- CaCu₂Al₂ (space group No. 139): r2SCAN width of hyperbolic range 0.00 eV, mean interband ε2 from 800 to 2500 nm 30
- Sr₂Ag₁₂Al₅ (space group No. 166): r2SCAN width of hyperbolic range 0.00 eV, mean interband ε2 from 800 to 2500 nm 62
- Mg₃RhIr₂Ga₃ (space group No. 189): r2SCAN width of hyperbolic range 0.00 eV, mean interband ε2 from 800 to 2500 nm 28
- LaCu₂In₂ (space group No. 12): r2SCAN width of hyperbolic range 0.00 eV, mean interband ε2 from 800 to 2500 nm 32
- MgAu₂Zn₂ (space group No. 139): r2SCAN width of hyperbolic range 0.00 eV, mean interband ε2 from 800 to 2500 nm 42
- BaLaNi₂ (space group No. 38): r2SCAN width of hyperbolic range 0.00 eV, mean interband ε2 from 800 to 2500 nm 33
- CaYAg2 (space group P4/mmm): r2SCAN width of hyperbolic range 0.00 eV, mean interband ε2 from 800 to 2500 nm 24
- Sc₆SnSe₃S₂ (space group No. 12): r2SCAN width of hyperbolic range 0.00 eV, mean interband ε2 from 800 to 2500 nm 26
- La₄GeBiSe₂ (space group No. 10): r²SCAN+rVV10 width of hyperbolic range 0.00 eV, mean interband ε2 from 800 to 2500 nm 4.2
- YCuSn (space group No. 194): r2SCAN width of hyperbolic range 0.15 eV, mean interband ε2 from 800 to 2500 nm 29
- BaAgAu₂Ga₂ (space group No. 164): r2SCAN width of hyperbolic range 0.71 eV, mean interband ε2 from 800 to 2500 nm 18
- BaAg₃Ga₂ (space group No. 191): r2SCAN width of hyperbolic range 0.00 eV, mean interband ε2 from 800 to 2500 nm 34
- Sc2AuZn3 (space group Fmmm): r2SCAN width of hyperbolic range 0.00 eV, mean interband ε2 from 800 to 2500 nm 32
- Ag₂ZnAl (space group No. 8): r2SCAN width of hyperbolic range 0.00 eV, mean interband ε2 from 800 to 2500 nm 28
- BaZn₁₁ (space group No. 141): r2SCAN width of hyperbolic range 0.00 eV, mean interband ε2 from 800 to 2500 nm 59
- Ba₂Ag₃Ge (space group No. 25): r2SCAN width of hyperbolic range 0.00 eV, mean interband ε2 from 800 to 2500 nm 22
- Pd₅AuGa₆ (space group No. 65): r2SCAN width of hyperbolic range 0.00 eV, mean interband ε2 from 800 to 2500 nm 24
- Ba₂Mg₆AgAl (space group No. 166): r2SCAN width of hyperbolic range 0.00 eV, mean interband ε2 from 800 to 2500 nm 40
- SrPdGa₁₁ (space group No. 12): r2SCAN width of hyperbolic range 0.00 eV, mean interband ε2 from 800 to 2500 nm 85
- ThPtAl (space group No. 189): r2SCAN width of hyperbolic range 0.00 eV, mean interband ε2 from 800 to 2500 nm 32
- Ti4Nb3Bi (space group P4/mmm): r2SCAN width of hyperbolic range 0.00 eV, mean interband ε2 from 800 to 2500 nm 55
- YMg2Pt4Al (space group R-3m): r2SCAN width of hyperbolic range 0.00 eV, mean interband ε2 from 800 to 2500 nm 48
- Au₄Al₃Sn (space group No. 25): r2SCAN width of hyperbolic range 0.00 eV, mean interband ε2 from 800 to 2500 nm 51
- Ag₇Zn₂GaSn₂ (space group No. 65): r2SCAN width of hyperbolic range 0.00 eV, mean interband ε2 from 800 to 2500 nm 51
- Sc3PdAl2 (space group P4/mmm): r2SCAN width of hyperbolic range 0.00 eV, mean interband ε2 from 800 to 2500 nm 31
- Ca2Rh2Sb (space group C2/c): r2SCAN width of hyperbolic range 0.00 eV, mean interband ε2 from 800 to 2500 nm 30
- Sc₂MgZn (space group No. 123): r2SCAN width of hyperbolic range 0.00 eV, mean interband ε2 from 800 to 2500 nm 33
- GaAl₁₄Si (space group No. 38): r2SCAN width of hyperbolic range 0.00 eV, mean interband ε2 from 800 to 2500 nm 114
- Ca₂Pt₂ZnSn₃ (space group No. 8): r2SCAN width of hyperbolic range 0.00 eV, mean interband ε2 from 800 to 2500 nm 28
- YNi3Rh2 (space group Cmmm): r2SCAN width of hyperbolic range 0.00 eV, mean interband ε2 from 800 to 2500 nm 58
- Ba₅Mg₄Zn (space group No. 123): r2SCAN width of hyperbolic range 0.00 eV, mean interband ε2 from 800 to 2500 nm 22
- Sc2MgPd4Al (space group P4/mmm): r2SCAN width of hyperbolic range 0.00 eV, mean interband ε2 from 800 to 2500 nm 24